Sr2CdZnO2Se2 (P3m1, no. 156) by MACE-MPA-0 (machine-learned potential) (remark: without LO-TO splitting) → top optical phonon 546 cm-1
Cu3Sn4 (P-3m1, no. 164) by DFT (r2SCAN) → calculated band gap 0.00 eV
Pt2ZnGe2 (P-3m1), at 8 GPa by r2SCAN+SOC → density of states within about 0.2 eV of the Fermi level 0.363 states/eV per atom
Pb3CdSe4 (Amm2), at 2 GPa by TASK (remark: doubtful) → extinction coefficient at 589 nm 0.146
NaIn2GaI4 (P2/m, no. 10) by PET-OMat-S (machine-learned potential) → shear modulus (Hill average) 6.58 GPa, Young's modulus (Hill average) 17.19 GPa, Poisson's ratio (Hill average) 0.306, longitudinal speed of sound in a polycrystal 2.329 km/s, transverse speed of sound in a polycrystal 1.232 km/s, elastic Debye temperature 120.2 K
In3AlN2Sb2 (Pmm2) by hybrid DFT (HSE06) → calculated band gap 0.00 eV
Ba2TiNbO6 (P4/mmm, no. 123), +3.38% shear strain between [100] and [001] by MACE-MPA-0 (machine-learned potential) → energy relative to the unstrained cell 4.195 meV/atom, shear stress 2.892 GPa
Ti2C (P-3m1) by PBEsol+DMFT → largest lasting moment of a d shell in the paramagnet 0.104 μB, largest instantaneous moment of a d shell 1.561 μB, mass enhancement of the quasiparticles 1.134